Simulation summary

MS2 run on ordered Hf0.5Ti0.5NiSi0.5Ge0.5 (Cm) (remark: doubtful: it includes the strain energy of another functional's geometry) finished: ΔH_mix relative to HfTiNi2Si2 (R3m) and HfTiNi2Ge2 (R3m) = -0.245 meV atom⁻¹